When AcSi2 [P42/mmc] is calculated with r2SCAN+rVV10, the calculated band-gap energy is 0.00 eV.